Computed values

Within PET-OMat-S (machine-learned potential), Ca2MgAsSb (Cmc21) is found to have a heat of formation of -0.97 eV/atom.